Calculated properties

gas-phase protolysis IrCp(CO)2 + HI → IrI(CO)2 + CpH by transition-state theory with Eckart tunneling on PBE0-D3(BJ)//ωB97X-D3(BJ) (remark: the same calculation in ωB97M-V missed its lab check on rates) => log10 of the bimolecular rate constant in cm³/(molecule·s) at 100 °C (high-pressure limit) -26.7, log10 of the bimolecular rate constant in cm³/(molecule·s) at 200 °C (high-pressure limit) -24.0, log10 of the bimolecular rate constant in cm³/(molecule·s) at 300 °C (high-pressure limit) -22.2, log10 of the bimolecular rate constant in cm³/(molecule·s) at 400 °C (high-pressure limit) -20.9
amorphous InGaZnO4 of low density (4.75 g/cm³), Ga atom (neighbours O at 1.82, 1.83 and 1.89 Å; H at 1.59 Å; nearest metal In at 3.19 Å; 1.59 Å from the defect) at an O vacancy holding one H (charge +1; as H on metal; the missing O was bonded to 2 In and 1 Ga; nearest metals Ga at 1.8 Å, In at 2.3 Å, In at 2.4 Å, Ga at 3.3 Å and Zn at 3.4 Å) by HSE06 ΔSCF on r2SCAN geometries (remark: not checked against measurements; a learned potential made the glass; without the cell's charged background, about 0.2 eV higher per unit of positive charge) => ΔE_B(Ga 2p) with respect to the pristine-film Ga average 0.16 eV